HSE06 hybrid DFT gives La on Hf's site next to Zr on Hf's site in monoclinic HfO2 [P21/c] (charge +2, spin 3/2, about C1 symmetry, nucleus: O with 1 Zr at 2.05 Å, 1 Hf at 2.22 Å, 1 O at 2.31 Å and 1 La at 2.36 Å, 5.96 Å from the atom with the most spin) a net p spin on the atom (in its PAW sphere) of 0.436 electrons.